With HSE06, we obtain for hexagonal hafnium triiodide (HfI3) in P6_3/mcm, No. 193 (r2SCAN structure) (remark: without dispersion, so weakly bound layers or chains may lie too far apart; this method found a gap on its coarse mesh, which may be false) a product ρλ of resistivity and mean free path (constant mean free path, along a) of 7300 ×10⁻¹⁶ Ω m², a product ρλ of resistivity and mean free path (constant mean free path, along c) of 32.4 ×10⁻¹⁶ Ω m² and a product ρλ of resistivity and mean free path (constant mean free path, from the conductivity's mean over directions) of 96.3 ×10⁻¹⁶ Ω m². Calculations on hexagonal Re2C in P6_3/mmc, No. 194 with LAK (remark: not checked against measurements) yield a product ρλ of resistivity and mean free path (constant mean free path, along a) of 16.2 ×10⁻¹⁶ Ω m², a product ρλ of resistivity and mean free path (constant mean free path, along c) of 6.87 ×10⁻¹⁶ Ω m² and a product ρλ of resistivity and mean free path (constant mean free path, averaged over directions) of 11.2 ×10⁻¹⁶ Ω m². With r2SCAN, we obtain for hexagonal ZrBe2 in P6/mmm, No. 191 (r2SCAN structure) (remark: the lattice has imaginary phonons at 295 K in one or more functionals) a product ρλ of resistivity and mean free path (constant mean free path, along a) of 12.4 ×10⁻¹⁶ Ω m², a product ρλ of resistivity and mean free path (constant mean free path, along c) of 6.80 ×10⁻¹⁶ Ω m² and a product ρλ of resistivity and mean free path (constant mean free path, from the conductivity's mean over directions) of 9.74 ×10⁻¹⁶ Ω m². With r2SCAN, we obtain for tetragonal LaC2 in I4/mmm (r2SCAN structure) a product ρλ of resistivity and mean free path (constant mean free path, along a) of 14.9 ×10⁻¹⁶ Ω m², a product ρλ of resistivity and mean free path (constant mean free path, along c) of 9.66 ×10⁻¹⁶ Ω m² and a product ρλ of resistivity and mean free path (constant mean free path, from the conductivity's mean over directions) of 12.6 ×10⁻¹⁶ Ω m². With HSE06, we obtain for D019 MoIr3 (remark: not checked against measurements) a product ρλ of resistivity and mean free path (constant mean free path, along a) of 10.0 ×10⁻¹⁶ Ω m², a product ρλ of resistivity and mean free path (constant mean free path, along c) of 8.76 ×10⁻¹⁶ Ω m² and a product ρλ of resistivity and mean free path (constant mean free path, averaged over directions) of 9.56 ×10⁻¹⁶ Ω m². With HSE06, we obtain for hexagonal Sr7Au3 in P6_3mc, No. 186 (r2SCAN structure) a product ρλ of resistivity and mean free path (constant mean free path, along a) of 39.8 ×10⁻¹⁶ Ω m², a product ρλ of resistivity and mean free path (constant mean free path, along c) of 34.1 ×10⁻¹⁶ Ω m² and a product ρλ of resistivity and mean free path (constant mean free path, from the conductivity's mean over directions) of 37.7 ×10⁻¹⁶ Ω m². With r2SCAN, we obtain for orthorhombic LiBaGe2 in Pnma, No. 62 (r2SCAN structure, axes b < a < c) a product ρλ of resistivity and mean free path (constant mean free path, along a) of 24.0 ×10⁻¹⁶ Ω m², a product ρλ of resistivity and mean free path (constant mean free path, along b) of 30.5 ×10⁻¹⁶ Ω m², a product ρλ of resistivity and mean free path (constant mean free path, along c) of 352 ×10⁻¹⁶ Ω m² and a product ρλ of resistivity and mean free path (constant mean free path, from the conductivity's mean over directions) of 38.8 ×10⁻¹⁶ Ω m². Calculations on Pt3Sb in I4/mmm (r2SCAN structure) with HSE06 yield a product ρλ of resistivity and mean free path (constant mean free path, along a) of 39.4 ×10⁻¹⁶ Ω m², a product ρλ of resistivity and mean free path (constant mean free path, along c) of 176 ×10⁻¹⁶ Ω m² and a product ρλ of resistivity and mean free path (constant mean free path, from the conductivity's mean over directions) of 53.1 ×10⁻¹⁶ Ω m². With r2SCAN + SOC, we obtain for tetragonal ditantalum boride (Ta2B) in I4/mcm, No. 140 (r2SCAN structure) (remark: the lattice has imaginary phonons at 295 K in one or more functionals) a product ρλ of resistivity and mean free path (constant mean free path, along a) of 18.7 ×10⁻¹⁶ Ω m², a product ρλ of resistivity and mean free path (constant mean free path, along c) of 7.95 ×10⁻¹⁶ Ω m² and a product ρλ of resistivity and mean free path (constant mean free path, from the conductivity's mean over directions) of 12.9 ×10⁻¹⁶ Ω m². With LAK, we obtain for orthorhombic LuAlB4 in Pbam, No. 55 (r2SCAN structure, axes c < a < b) a product ρλ of resistivity and mean free path (constant mean free path, along a) of 32.8 ×10⁻¹⁶ Ω m², a product ρλ of resistivity and mean free path (constant mean free path, along b) of 32.5 ×10⁻¹⁶ Ω m², a product ρλ of resistivity and mean free path (constant mean free path, along c) of 13.5 ×10⁻¹⁶ Ω m² and a product ρλ of resistivity and mean free path (constant mean free path, from the conductivity's mean over directions) of 22.2 ×10⁻¹⁶ Ω m². With RPBE, we obtain for TaMoN in P4/nmm (remark: not checked against measurements; the lattice has imaginary phonons at 295 K in one or more functionals) a product ρλ of resistivity and mean free path (constant mean free path, along a) of 9.40 ×10⁻¹⁶ Ω m², a product ρλ of resistivity and mean free path (constant mean free path, along c) of 76.0 ×10⁻¹⁶ Ω m² and a product ρλ of resistivity and mean free path (constant mean free path, averaged over directions) of 13.3 ×10⁻¹⁶ Ω m². With PBEsol, we obtain for K in Fm-3m (r2SCAN structure) a product ρλ of resistivity and mean free path (constant mean free path) of 23.0 ×10⁻¹⁶ Ω m². With PBEsol, we obtain for L10 PdZn (remark: not checked against measurements) a product ρλ of resistivity and mean free path (constant mean free path, along a) of 14.6 ×10⁻¹⁶ Ω m², a product ρλ of resistivity and mean free path (constant mean free path, along c) of 7.13 ×10⁻¹⁶ Ω m² and a product ρλ of resistivity and mean free path (constant mean free path, averaged over directions) of 10.8 ×10⁻¹⁶ Ω m². With HSE06, we obtain for tetragonal Ca3Hg2 in P4/mbm, No. 127 (r2SCAN structure) a product ρλ of resistivity and mean free path (constant mean free path, along a) of 16.3 ×10⁻¹⁶ Ω m², a product ρλ of resistivity and mean free path (constant mean free path, along c) of 14.4 ×10⁻¹⁶ Ω m² and a product ρλ of resistivity and mean free path (constant mean free path, from the conductivity's mean over directions) of 15.6 ×10⁻¹⁶ Ω m². With r2SCAN, we obtain for hexagonal LaAuIn in P-62m, No. 189 (r2SCAN structure) a product ρλ of resistivity and mean free path (constant mean free path, along a) of 43.1 ×10⁻¹⁶ Ω m², a product ρλ of resistivity and mean free path (constant mean free path, along c) of 16.1 ×10⁻¹⁶ Ω m² and a product ρλ of resistivity and mean free path (constant mean free path, from the conductivity's mean over directions) of 27.6 ×10⁻¹⁶ Ω m². With LAK, we obtain for LuPt2Si2 in I4/mmm (remark: not checked against measurements; the lattice has imaginary phonons at 295 K in one or more functionals) a product ρλ of resistivity and mean free path (constant mean free path, along a) of 12.7 ×10⁻¹⁶ Ω m², a product ρλ of resistivity and mean free path (constant mean free path, along c) of 9.31 ×10⁻¹⁶ Ω m² and a product ρλ of resistivity and mean free path (constant mean free path, averaged over directions) of 11.3 ×10⁻¹⁶ Ω m². With r2SCAN + SOC, we obtain for Heusler Ni2ZnGe (r2SCAN structure) a product ρλ of resistivity and mean free path (constant mean free path) of 7.19 ×10⁻¹⁶ Ω m². Calculations on Y2MgGe2 in P4/mbm (r2SCAN structure) with PBEsol yield a product ρλ of resistivity and mean free path (constant mean free path, along a) of 41.4 ×10⁻¹⁶ Ω m², a product ρλ of resistivity and mean free path (constant mean free path, along c) of 21.4 ×10⁻¹⁶ Ω m² and a product ρλ of resistivity and mean free path (constant mean free path, from the conductivity's mean over directions) of 31.6 ×10⁻¹⁶ Ω m². Calculations on delta-zirconium dihydride in Fm-3m, No. 225 (r2SCAN structure) with r2SCAN + SOC (remark: the lattice has imaginary phonons at 295 K in one or more functionals) yield a product ρλ of resistivity and mean free path (constant mean free path) of 14.3 ×10⁻¹⁶ Ω m². Calculations on orthorhombic YCoC2 in Amm2, No. 38 (r2SCAN structure, axes a < b < c) with PBEsol yield a product ρλ of resistivity and mean free path (constant mean free path, along a) of 19.5 ×10⁻¹⁶ Ω m², a product ρλ of resistivity and mean free path (constant mean free path, along b) of 29.2 ×10⁻¹⁶ Ω m², a product ρλ of resistivity and mean free path (constant mean free path, along c) of 28.1 ×10⁻¹⁶ Ω m² and a product ρλ of resistivity and mean free path (constant mean free path, from the conductivity's mean over directions) of 24.8 ×10⁻¹⁶ Ω m². With HSE06, we obtain for orthorhombic TaIrSi in Pnma, No. 62 (r2SCAN structure, axes b < a < c) a product ρλ of resistivity and mean free path (constant mean free path, along a) of 57.6 ×10⁻¹⁶ Ω m², a product ρλ of resistivity and mean free path (constant mean free path, along b) of 38.2 ×10⁻¹⁶ Ω m², a product ρλ of resistivity and mean free path (constant mean free path, along c) of 61.5 ×10⁻¹⁶ Ω m² and a product ρλ of resistivity and mean free path (constant mean free path, from the conductivity's mean over directions) of 50.1 ×10⁻¹⁶ Ω m². Calculations on tetragonal SrCu2Si2 in I4/mmm, No. 139 with TASK (remark: not checked against measurements) yield a product ρλ of resistivity and mean free path (constant mean free path, along a) of 13.8 ×10⁻¹⁶ Ω m², a product ρλ of resistivity and mean free path (constant mean free path, along c) of 10.5 ×10⁻¹⁶ Ω m² and a product ρλ of resistivity and mean free path (constant mean free path, averaged over directions) of 12.5 ×10⁻¹⁶ Ω m². With PBEsol, we obtain for IrBi2 in P21/c (r2SCAN structure, axes b < a < c) (remark: without dispersion, so weakly bound layers or chains may lie too far apart) a product ρλ of resistivity and mean free path (constant mean free path, from the conductivity's mean over directions) of 90.4 ×10⁻¹⁶ Ω m². With TASK, we obtain for cubic Li2PdAl in F-43m, No. 216 (remark: not checked against measurements) a product ρλ of resistivity and mean free path (constant mean free path) of 8.28 ×10⁻¹⁶ Ω m².